HSE06 run on hexagonal boron nitride, substitutional beryllium on the boron site next to antisite nitrogen on the boron sublattice, at the measured lattice, charge 0, spin 1/2, about Cs symmetry, nucleus: N with 1 N at 1.38 Å and 2 B at 1.46 to 1.48 Å, 1.38 Å from the atom with the most spin finished: ¹⁴N isotropic hyperfine coupling constant = -0.53 MHz, ¹⁴N anisotropic hyperfine constant b (A∥ = a + 2b) = 4.67 MHz, quadrupolar coupling constant CQ for nitrogen-14 = 5.21 MHz, nuclear quadrupole coupling asymmetry η = 0.29, integrated spin magnetization in the atom's Voronoi volume = 0.073 electrons, site-projected net spin of p character (PAW sphere) = 0.039 electrons
r2SCAN on r2SCAN+rVV10 geometries run on Nb2O5 in the amorphous state, reaction Nb-O + H2 → Nb-H + H-O of one molecule with one Nb-O bond, averaged over 3 representative bonds (remark: barely checked against measurements; a learned potential made the glass; probably about 0.2 eV too low, to judge by coupled cluster on molecules; the search is unsure in glasses with a metal; reducing the cations instead may be far more favourable; at some sites the attacked bond doesn't fully break; at some sites a higher saddle may lie on the way) finished: transition-state energy relative to the gas-phase molecule and pristine glass = 1.86 eV
r2SCAN + harmonic transition-state theory run on tantalum mononitride (TaN) (P-6m2), P_i diffusion, ground state P_N with the N atom pushed out, fast direction lying in (001), p(PH3) = p(H2) = 1 bar, infinite dilution, compound formation suppressed (remark: not checked against measurements; the small cell strains the interstitial, raising its energy; the small cell strains the saddle, raising its energy; a lower path may have been missed) finished: log10 P (permeability in atoms/m/s, T = 100 °C) = -126.4, log10 P (permeability in atoms/m/s, T = 400 °C) = -59.7, log10 P (permeability in atoms/m/s, T = 800 °C) = -28.7
r2SCAN run on amorphous gallium-zinc oxide (5:1 Ga:Zn), O atom (bonded to 2 Ga and 1 Zn; 2.56 Å from the defect) at an O vacancy holding one H (charge -1; as H on metal; the missing O was bonded to 3 Ga; nearest metals Ga at 1.9 Å, Ga at 2.0 Å, Ga at 2.5 Å, Ga at 2.9 Å and Zn at 3.0 Å) (remark: such values missed their lab check; a learned potential made the glass; metals trap two of the electrons; includes a lasting rearrangement of the glass) finished: C_Q(¹⁷O) = 3.81 MHz, asymmetry parameter of the nuclear quadrupole interaction = 0.34
optB88-vdW//rev-vdW-DF2 run on the reaction SiH3Cl* → SiH2Cl* + H* on Si-terminated NiSi2(111) precovered with 15.6 Ni per nm², 1.15 nm² cell (remark: not checked against measurements) finished: reaction energy with each species adsorbed separately = 0.11 eV
LAK on r2SCAN+rVV10 geometries run on Sn-doped 2H-MoSe2 (P63/mmc) with 4.17% of Mo sites substituted (6.7×10²⁰ cm⁻³), bulk layered structure, periodically repeated neutral impurities, r2SCAN+rVV10 lattice of the pure host, spin-orbit coupling not included (remark: not checked against measurements) finished: mag. moment/dopant = 2 μB, on-site magnetic moment of tin = 0.01 μB, magnetization on the sites adjacent to Sn = 0.02 μB
LAK with a full core hole on r2SCAN geometries run on amorphous In-Ga oxide (In:Ga = 3:1), O atom (neighbours Ga at 1.98 Å (which has 4 O), Ga at 2.08 Å (5 O), In at 2.24 Å (5 O), In at 2.29 Å (5 O); 2.19 Å from the defect) at an O vacancy (charge +2; the missing O was bonded to 2 In and 1 Ga; nearest metals In at 2.3 Å, Ga at 2.3 Å, In at 2.4 Å, Ga at 3.2 Å and In at 3.4 Å) (remark: such values missed their lab check; a learned potential made the glass; includes a lasting rearrangement of the glass) finished: O K-edge XANES onset shift (same atom, with defect minus without) = -0.28 eV, O K-edge XAS centroid shift vs. the same atom in the defect-free structure = -0.39 eV
HSE06 on r2SCAN geometries run on amorphous In-Zn oxide (In:Zn = 1:2), O atom (bonded to 1 In and 3 Zn; 3.55 Å from the defect) at an O vacancy holding one H (charge +1; as H on metal; the missing O was bonded to 4 Zn; nearest metals Zn at 1.9 Å, Zn at 1.9 Å, Zn at 2.0 Å, Zn at 2.5 Å and Zn at 3.5 Å) (remark: such values missed their lab check; a learned potential made the glass) finished: C_Q(¹⁷O) = 3.56 MHz
LDA run on Mg-Nb co-doped m-HfO2 (P21/c), 6.25 cat% Mg and 12.5 cat% Nb, relaxed lattice parameters and positions (zero stress), one Hf26Nb4Mg2O64 SQS, no configurational averaging finished: εr^S (static, mean) = 18.8, lowest principal low-frequency permittivity at constant strain, electronic plus ionic = 15.3, second-largest principal static permittivity at constant strain = 19.5, largest eigenvalue of the static dielectric tensor at fixed strain = 21.5
HSE06-D3(BJ)//r2SCAN+rVV10 with a ωB97M-V cluster correction run on (101)-oriented SiO2 in the alpha-cristobalite phase with 4.9 surface F atoms per nm², etch step (*O)SiF3 + ClF3(g) → *OClF2 + SiF4(g) (ClF3 breaking the last Si-O back bond; once the site has reacted with 2 HF), lateral cell size: 1.63 nm² (remark: not checked against measurements; a better way to the gas may need less; other bonds change too) finished: energy required to desorb the volatile reaction product = 0.25 eV
RPBE on rescaled r2SCAN geometries run on an extra F atom in amorphous Cu50Ta50, mean over cells, without zero-point energy (remark: not checked against measurements; a learned potential made the glass) finished: lowest site solution energy per atom referenced to gaseous F2 = -1.96 eV
r2SCAN on HSE06 geometries run on ordered Hf0.5Zr0.5O2 (Pc), substitutional gallium on the hafnium site next to substitutional tantalum on the hafnium site, polar orthorhombic phase, Hf and Zr in alternate (001) planes, charge +1, spin 1/2, about C1 symmetry, nucleus: Zr with 7 O at 2.01 to 2.35 Å, 2.35 Å from the atom with the most spin (remark: a lower, rearranged state exists; the isotropic part lacks core polarization; in a test radical the isotropic part was over 25% off the all-electron value) finished: anisotropic component (A∥ − A_iso)/2 of the ⁹¹Zr hyperfine tensor = -0.46 MHz
ωB97M-V/SMD//B3LYP-D4 run on inter-triangle Si-O bond of SiF-O at a corner of prism Si6O9 (other corners H, modelling SiO2), cleaved by HF in water, 3 additional explicit water molecules, 1 M etchant, associative pathway, not the lowest path found (remark: this method missed its lab check) finished: Δ‡G at 25 °C (greatest increase from the reactants or any preceding local minimum) = 54.8 kJ/mol
HSE06 run on bixbyite indium sesquioxide, substitutional zinc on the indium site, In site of C2 symmetry, q = 0, 1 unpaired e⁻ (remark: its small supercell probably lowers the symmetry) finished: smallest eigenvalue of the on-site force-constant matrix of Zn = 5.3 eV/Å², intermediate principal value of the onsite force-constant tensor Φii of the zinc atom = 7.1 eV/Å², maximum principal value of the onsite force-constant tensor Φii of the zinc atom = 8.0 eV/Å²
HSE06 on r2SCAN geometries run on a-In–Ga–Zn–O with cation ratio In:Ga:Zn = 5:1:3, Zn atom (bonded to 4 O; 2.71 Å from the defect) at an O vacancy with one H 3.0 Å away (charge -1; as H on metal; the missing O was bonded to 1 Ga and 2 Zn; the metals nearest to the vacant site are Ga at 1.6 Å, Zn at 1.7 Å, Zn at 2.0 Å, Zn at 3.0 Å and Zn at 3.2 Å) (remark: such values missed their lab check; a learned potential made the glass; it may ionize in a larger cell; metals trap two of the electrons, and in HSE06 such forms are almost never as stable as charge +1) finished: ⁶⁷Zn C_Q = 25.0 MHz
r2SCAN ΔSCF on r2SCAN+rVV10 geometries run on pristine Al(111), Hf atom (bonded to 3 N and 5 C) of intact adsorbed HfCp(NMe2)3, 0.91 nm⁻² coverage (remark: not checked against measurements; less sure for a transition metal in a compound) finished: initial-state part of the Hf 4f7/2 shift (relative to Hf bonded to 3 N and 5 C in gaseous HfCp(NMe2)3, after adding the adsorbate-free surface's work function) = 2.05 eV